Compound  Case  Method  Remark  Ga 2p3/2 XPS binding energy referred to the vacuum level of the surface before adsorption and calibrated to a single measured peak [eV]
amorphous InGaZnO4 with 6.9 OH per nm²  surface Ga atom (bonded to 4 O; 1.6 Å below the adsorbate-free surface's top heavy atom) beside the adsorbed product of the step O-ZnEt* + H2O → O-Zn(OH)* + C2H6 (earlier: ZnEt2 binds at O-H and loses Et as C2H6), coverage 0.86 per nm²  r²SCAN ΔSCF on r²SCAN+rVV10 geometries  its lab check passed, but had no case like this; one small patch, and a learned potential made the glass; the surface is metastable, as it has a lower form; its calibration, in a metal, may not carry over; the product may have lower forms  1122.23